DFT results

Compound & System & Method & Remark & Result \\
\hline
4H-silicon carbide & Ti on the Si site, 4H polytype, charge -1, spin 1/2, on the quasi-cubic site of Si, about C1 symmetry, nucleus: Si with 4 C at 1.84 to 1.90 Å, 3.18 Å from the atom with the most spin, the higher in isotropic coupling's size of 2 such & DD-PBE0 on HSE06 geometries & not fully relaxed; sensitive to the k-mesh & spin-up minus spin-down electron count in the atom's Voronoi cell 0.017 electrons \\
the 180° domain wall on (11-20) in wurtzite AlN & the armchair inversion boundary, at +1% biaxial strain across the polar axis & DFT (PBEsol) & not checked against measurements & E$_{DW}$ 278.3 mJ/m²; E$_{a}$ for one-step motion of the whole domain wall, per unit area 249.2 mJ/m²; change in polarization across the domain wall 257.5 μC/cm² \\